Calculated properties

According to HSE06 hybrid DFT, AgBrI₂Sr in C2, #5 has a calculated band gap of 3.60 eV.
At the TASK level, Ruddlesden-Popper Ba₂O₄Sn in I4/mmm, #139 (+1% uniaxial strain along [110]) shows a calculated band gap of 4.20 eV.
At the HSEsol level, GeS₄SbSc in R3m, #160 shows a calculated band gap of 0.85 eV.
At the DFT (PBEsol) level, SrMg₂As₂ (strontium magnesium arsenide) in I4/mmm, #139 shows a calculated band gap of 0.26 eV.